First-principles data

formula & symmetry & system & functional & remark & result \\
\hline
InAl2NP2 & I-4m2 & Se substituting for N, 1 in 5 & HSE06 & - & calculated widest band gap in the vicinity of the Fermi level 1.093 eV; calculated electronic gap between occupied and empty levels 0.000 eV \\
(101̄1)-oriented Mg₄YCu₂ surface & R3̄m & 12.2 Å film & r2SCAN & doubtful & average DOS within approximately ±0.2 eV of the Fermi level 0.387 states/eV per atom \\
HfZr₃P₄ & Pm3̄m & - & r2SCAN & - & lattice parameter along the a axis 5.274 angstrom \\
BaMn₂C₂ & I4/mmm & - & r²SCAN-L & - & average DOS within approximately ±0.2 eV of the Fermi level 0.547 states/eV per atom; spin polarization ratio near the Fermi energy -27.84 %; highest spin magnetic moment among all atomic sites 1.279 μ_B \\
W2MoReS8 & Imm2 & neutral Re-on-W antisite, 24-atom cell & r²SCAN+SOC & doubtful: the cells may differ in a second way, such as a distortion that only some of them made, so their differences needn't come from the stated change & average DOS within approximately ±0.4 eV of the Fermi level 0.366 states/eV per atom \\
chalcopyrite MgSnAs₂ & I4̄2d & - & PBEsol & - & enthalpy of formation -0.27 eV atom⁻¹ \\
Hf₃Ti₂N₅ & I4/mmm & neutral H interstitial, 50-atom cell & HSE06 & - & average DOS within approximately ±0.4 eV of the Fermi level 0.322 states/eV per atom \\
Mg₂BiVO₆ & Cmcm & Cl atom occupying an O lattice site (4-fold site), 1 in 24 & vdW-DF-cx & doubtful: it includes the strain energy of another functional's geometry & ΔE_sub 3.20 eV \\